r2SCAN+rVV10 predicts that the Hf5Te4(100)/Hf3Si2(100) interface has a work of separation (WoS) of 2.26 J/m2, a minimum distance across the interface d_min of 2.58 Å and a Φ(film) − Φ(substrate) of -0.0441 eV.
r2SCAN+rVV10 predicts that the hexagonal Co(0001)/TiN(100) interface has a work of separation (WoS) of 2.47 J/m2, a minimum distance across the interface d_min of 2.03 Å and a Φ(film) − Φ(substrate) of 2.18 eV.
r2SCAN+rVV10 predicts that the TiN(100)/HfN(100) interface has a work of separation (WoS) of 1.35 J/m2, a minimum distance across the interface d_min of 2.34 Å and a Φ(film) − Φ(substrate) of 0.658 eV.
r2SCAN+rVV10 gives the Sr(0001)/Zr(0001) interface a work of separation (WoS) of 1.68 J/m2, a minimum distance across the interface d_min of 3.24 Å and a Φ(film) − Φ(substrate) of -1.57 eV.
r2SCAN+rVV10 predicts that the CuBSe2(110)/RbLuSe2(10-14) interface has a work of separation (WoS) of 0.380 J/m2, a minimum distance across the interface d_min of 2.05 Å and an interface dipole of 0.912 eV.
r2SCAN+rVV10 predicts that the WTe2(001)/SrH2(100) interface (remark: this method failed a lab check: work of separation) has a work of separation (WoS) of 0.288 J/m2.
r2SCAN+rVV10 predicts that the Sr2PdO3(001)/SrS2(112) interface has a work of separation (WoS) of 0.600 J/m2, a minimum distance across the interface d_min of 2.54 Å and an interface dipole of -1.20 eV.
r2SCAN+rVV10 predicts that P-6m2 WN(0001) on I-42d CuGaS2(110) (remark: this method failed a lab check: work of separation) has a work of separation (WoS) of 2.85 J/m2.
r2SCAN+rVV10 predicts that the Cr2O3(0001)/Fe2O3(0001) interface has a work of separation (WoS) of 3.46 J/m2, a minimum distance across the interface d_min of 2.04 Å and an interface dipole of 0.760 eV.
r2SCAN+rVV10 gives the Pd3S(111)/WC(10-11) interface, fit 2 a work of separation (WoS) of 4.57 J/m2, a minimum distance across the interface d_min of 2.08 Å and a Φ(film) − Φ(substrate) of 0.469 eV.
r2SCAN+rVV10 gives the rhombohedral InSe(0001)/SrGeTeO6(0001) interface a work of separation (WoS) of 0.311 J/m2, a minimum distance across the interface d_min of 3.14 Å and an interface dipole of 0.592 eV.
r2SCAN+rVV10 gives Fm-3m YB12(100) on Fm-3m Au(100), fit 3 a work of separation (WoS) of 2.33 J/m2, a minimum distance across the interface d_min of 2.23 Å and a Φ(film) − Φ(substrate) of -1.54 eV.
r2SCAN+rVV10 gives the V3B2(100)/MgSiAs2(101) interface (remark: this method failed a lab check: work of separation) a work of separation (WoS) of 3.07 J/m2.
r2SCAN+rVV10 gives the cubic ZnS(110)/AlSb(110) interface a work of separation (WoS) of 0.453 J/m2, a minimum distance across the interface d_min of 2.32 Å and an interface dipole of 0.210 eV.
r2SCAN+rVV10 predicts that Zn(0001)/δ-MoN-structured MoN(10−10) has an interfacial cleavage energy of 1.16 J/m2, a W_adh (upper limit 2 × metal surface energy) of 1.15 J/m2 and an interlayer distance at the interface of 1.70 Å.
r2SCAN+rVV10 predicts that Fd-3m MgAl2O4(110) on Fd-3m ZnGa2O4(110) has a work of separation (WoS) of 4.19 J/m2, a minimum distance across the interface d_min of 1.92 Å and an interface dipole of -0.888 eV.
r2SCAN+rVV10 predicts that the NdGa2(10-12)/LiF(100) interface (remark: this method failed a lab check: work of separation) has a work of separation (WoS) of 0.481 J/m2.
r2SCAN+rVV10 predicts that the Ti(10-10)/YPO4(100) interface, fit 3 (remark: this method failed a lab check: work of separation) has a work of separation (WoS) of 1.36 J/m2.
r2SCAN+rVV10 gives Cr(110)/ilmenite-structured ZnTiO3(0001) (remark: this method failed a lab check: a work of adhesion's change between two substrates) an interfacial cleavage energy of 1.47 J/m2, a W_adh (upper limit 2 × metal surface energy) of 1.47 J/m2 and a contact angle of 122 deg.
r2SCAN+rVV10 predicts that the Pd2Si(11-21)/Nb5Si3(110) interface has a work of separation (WoS) of 3.67 J/m2, a minimum distance across the interface d_min of 2.45 Å and a Φ(film) − Φ(substrate) of 1.01 eV.
r2SCAN+rVV10 predicts that Fm-3m Pd(111) on P21/c Bi2O3(010), fit 3 (remark: this method failed a lab check: work of separation) has a work of separation (WoS) of 1.09 J/m2.
r2SCAN+rVV10 gives the cubic CdS(110)/SrHfO3(001) interface a work of separation (WoS) of 1.22 J/m2, a minimum distance across the interface d_min of 2.32 Å and an interface dipole of 0.778 eV.
r2SCAN+rVV10 gives the Ti3AlN(100)/t-HfO2(001) interface (remark: this method failed a lab check: work of separation) a work of separation (WoS) of 2.01 J/m2.
r2SCAN+rVV10 predicts that the La4Ti3O12(0001)/Al4C3(0001) interface has a work of separation (WoS) of 1.31 J/m2, a minimum distance across the interface d_min of 2.05 Å and an interface dipole of -1.56 eV.